DFT results

formula; symmetry; system; functional; closest carbon–oxygen distance, charge state -4 [Å]; carbon displacement from the lattice site in the -4 charge state [Å]
ZrO2 (zirconia); P42/nmc, no. 137; substitutional C impurity at the Zr site; DD-RSH-CAM; 1.40; 2.20